First-principles data

Ru(0001) with O adatoms occupying 25% of the hcp hollow sites in a (2×2) array, reaction Hf(NMe2)4 → C8H23HfN4* + H* (by C-H scission, on the surface's metal atoms; Hf(NMe2)4 = tetrakis(dimethylamido)hafnium), 1.01 nm² periodic slab model | r2SCAN+rVV10 (remark: crowded by its periodic images) | dTS(C–H) of the bond cleaved in the reaction 2.26 angstrom | lower bound on the magnitude of the imaginary vibrational frequency at the transition state 355 cm⁻¹ | zero-point energy correction to the transition-state energy relative to the separated reactants -0.04 eV
pristine Mo(110), reaction EtSH → C2H5S* + H* (by C-H scission; EtSH = ethanethiol), 1.12 nm² periodic slab model | r2SCAN+rVV10 | dTS(C–H) of the bond cleaved in the reaction 1.43 angstrom | lower bound on the magnitude of the imaginary vibrational frequency at the transition state 1039 cm⁻¹